formula, case, theory, remark, result
bare (100) face of TiN, "reaction Mo(cht)(CO)3 → C10H7MoO3* + H* (by C-H scission, on the surface's metal atoms; Mo(cht)(CO)3 = tricarbonyl(cycloheptatriene)molybdenum) at a full inhibitor layer of acetylacetone (enol) (bound by Hacac → C5H7O2* + ½ H2; 3.4 per nm²), less one molecule per cell,, 1.78 nm² supercell", rev-vdW-DF2//r²SCAN+rVV10, not checked against measurements; an unconfirmed saddle, "transition-state energy relative to the separated reactants 1.86 eV; E_a from the adsorbed state 2.10 eV; shift of the transition-state energy by the inhibitor, inhibited less uninhibited surface, each at its best site 2.02 eV"
amorphous SiO2 with 4.1 OH per 100 Å² of surface, "reaction O-[C3H9Si]* + AlH3(NMe3) → O-AlH2(NMe3)* + [C3H9Si]H (AlH3(NMe3) = trihydrido(trimethylamine)aluminium) at a full inhibitor layer of (dimethylamino)trimethylsilane (bound by SiMe3(NMe2) + H* → SiC3H9* + C2H7N; 2.8 per nm²), 1.45 nm² supercell", rev-vdW-DF2//r²SCAN+rVV10, not checked against measurements; one patch of a glass that a learned potential made; the slab has a lower form, transition-state energy relative to the separated reactants 0.71 eV; E_a from the adsorbed state 1.10 eV; ΔE_r for forming the adsorbed products from the non-interacting reactants -0.34 eV; ΔE_r for non-interacting reactants going to non-interacting products -0.47 eV
bare (0001) face of ruthenium, "reaction [C4H9S]* + SiH2(NEt2)2 → NEt2* + [C4H9S]SiH2(NEt2) (SiH2(NEt2)2 = bis(diethylamino)silane) at a full inhibitor layer of butanethiol (bound by BuSH → C4H9S* + ½ H2; 5.7 per nm²), 1.57 nm² supercell", optB88-vdW//r²SCAN+rVV10, "not checked against measurements; from a constrained structure, not a true saddle", transition-state energy relative to the separated reactants 6.64 eV; E_a from the adsorbed state 7.45 eV
"bare Pnma-NiSi(010) (b < a, c)", "reaction Hf(NMe2)4 → C8H23HfN4* + H* (by C-H scission; Hf(NMe2)4 = tetrakis(dimethylamido)hafnium) at a full inhibitor layer of aniline (bound by aniline → C6H6N* + H*; 2.7 per nm²), 1.13 nm² supercell", rev-vdW-DF2//r²SCAN+rVV10, not checked against measurements; the slab has a lower form, "transition-state energy relative to the separated reactants 0.60 eV; E_a from the adsorbed state 1.53 eV; shift of the transition-state energy by the inhibitor, inhibited less uninhibited surface, each at its best site 2.32 eV; ΔE_r for forming the adsorbed products from the non-interacting reactants -0.60 eV"